bare RuO2(110) surface, recoil ejection of O from the surface, 1.18 nm² slab at 0 K, outermost O launched along the outward normal, 2 bonds to substrate Ru; r2SCAN; average O-Ru bond length to the surface before the kick: 1.92 Å; Bader charge on the kicked O atom before the kick: -0.76 e; mean Bader charge on the bonded Ru neighbors before the kick: 1.81 e